Crystal	System	Method	Remark	Result
reaction RuO(Cp)* → Ru(Cp)* + O* on Ru(10-11)	-	optB88-vdW//rev-vdW-DF2	this method puts whole depositions too far uphill	reaction energy at infinite separation of the adsorbed species -0.54 eV
elementary step Ir(C₂H₅)(CO)₃* → Ir(C₂H₄)(CO)₃* + H* at the Al/Ir-terminated (110) surface of IrAl	-	r2SCAN+rVV10//rev-vdW-DF2	this method puts whole depositions too far uphill	reaction energy at infinite separation of the adsorbed species -0.37 eV
decomposition of adsorbed Rh(hfac)(CO) to adsorbed Rh(CO) and adsorbed hexafluoroacetylacetonate on Rh(211)	hfac: hexafluoroacetylacetonate	r2SCAN+rVV10//rev-vdW-DF2	this method puts whole depositions too far uphill; the slab's lower magnetic state isn't used	reaction energy at infinite separation of the adsorbed species -0.24 eV
reaction cyclo[CH2CH2CH2CH2CH2CH2]* → cyclo[CH2CH2CH2CH2CH2CH]* + H* on Mo/N-terminated β-Mo2N(001)	-	optB88-vdW//rev-vdW-DF2	not checked against measurements	reaction energy at infinite separation of the adsorbed species -0.04 eV
the reaction cyclo[CCCCHCH]* → CCHCHCC* on Sc/Si-terminated ScSi(010) (axes c < a < b)	-	optB88-vdW//rev-vdW-DF2	not checked against measurements	reaction energy at infinite separation of the adsorbed species 0.79 eV
SiBr₃CH₃_ads → SiBr₂CH₃_ads + Br_ads on silicon-terminated tetragonal MoSi₂(112)	-	rev-vdW-DF2	not checked against measurements	reaction energy at infinite separation of the adsorbed species -1.41 eV
the reaction CO* → C* + O* on Si-terminated C54-TiSi2(111) precovered with 13.2 Si per nm²	1.36 nm² cell	r2SCAN+rVV10//rev-vdW-DF2	not checked against measurements; the surface itself rearranges; the search may have missed a lower arrangement of the layer	reaction energy at infinite separation of the adsorbed species -1.66 eV
amorphous SiCN:H dielectric whose H atomic fraction is 21% (represented by Si₄₆N₃₂C₂₆H₂₈)	reaction Si-C + H2O → Si-OH + H-C of one molecule with one Si-C bond, scission of one 1.92 Å bond chosen for its low-lying transition state, with 2 N and 2 C around the attacked silicon and 1 H and 3 Si around the leaving carbon, whose other bonds lie 84°, 111° and 113° from it	r2SCAN+rVV10	this method missed its lab check on reaction energies; the glass is a bond-switching model; this glass's gap and easiest reactions may be those of defects; counted from a lower form of the glass	net reaction energy E_rxn (reference: molecule in vacuum and empty glass matrix, negative values favorable) -1.72 eV
amorphous WO3 with 4.1 OH per nm² (a model of tungsten's native oxide)	reaction Ru(tmm)(CO)3 → C7H5O3Ru* + H* (by C-H scission; Ru(tmm)(CO)3 = tricarbonyl(trimethylenemethane)ruthenium), 1.46 nm² cell	r2SCAN+rVV10	not checked against measurements; one patch of a glass that a learned potential made	energy change of reaction from isolated reactants to adsorbed products 0.73 eV
amorphous SiO₂ with 4.1×10¹⁴ OH/cm²	reaction O-[C5H13O2Si]* + Hf(OtBu)4 → O-Hf(OtBu)3* + [C5H13O2Si]OtBu (Hf(OtBu)4 = tetrakis(tert-butoxo)hafnium) at a full inhibitor layer of trimethoxy(propyl)silane (bound by Si(nPr)(OMe)3 + H* → SiC5H13O2* + CH4O; 2.8 per nm²), less one molecule per cell,, in-plane cell area 1.45 nm²	rev-vdW-DF2//r2SCAN+rVV10	not checked against measurements; one patch of a glass that a learned potential made; the slab has a lower form	energy change of reaction from isolated reactants to adsorbed products 0.85 eV
clean Si(001)-2×1	reaction SiCl2(g) → SiCl2* (addition to dangling bonds; the Si atom bridges the two sites) at the two atoms of one dimer (bare Ge and bare Ge), 2.36 nm² cell	r2SCAN+rVV10	not checked against measurements	reaction energy from separated reactants to product -2.26 eV
reaction Ir(C2H4)2(acac)* + O* → Ir(CH3C(O)CC(CH3)O)(C2H4)2* + OH* on Ir(211)	acac: acetylacetonate	rev-vdW-DF2	this method puts whole depositions too far uphill	reaction energy at infinite separation of the adsorbed species -1.37 eV
reaction AlH2(dmap)* → AlH(dmap)* + H* on Cu(111)	dmap: 1-dimethylamino-2-propoxide	r2SCAN+rVV10//rev-vdW-DF2	this method puts whole depositions too far uphill	reaction energy at infinite separation of the adsorbed species -0.27 eV
amorphous MoO₃ surface bearing 4.1 OH groups per square nanometer, a model of the native oxide on Mo metal	reaction O-H* + MoO2(acac)2 → O-MoO2(acac)* + Hacac (MoO2(acac)2 = bis(acetylacetonato)dioxomolybdenum), in-plane cell area 1.46 nm²	HSE06-D3(BJ)//r2SCAN+rVV10	not checked against measurements; one patch of a glass that a learned potential made	energy change of reaction from isolated reactants to adsorbed products -1.16 eV
clean (110) facet of Mo	reaction HfCl4 → HfCl4* (between the inhibitors) at a full inhibitor layer of trimethoxy(propyl)silane (bound by Si(nPr)(OMe)3 → SiC5H13O2* + CH2O* + ½ H2; 2.0 per nm²), less one molecule per cell,, in-plane cell area 1.54 nm²	r2SCAN+rVV10	not checked against measurements	energy change of reaction from isolated reactants to adsorbed products -3.06 eV
CCHCHCC* → CHCC* + CHC* on Al/Co-terminated CoAl(110)	-	rev-vdW-DF2	not checked against measurements	reaction energy at infinite separation of the adsorbed species 1.02 eV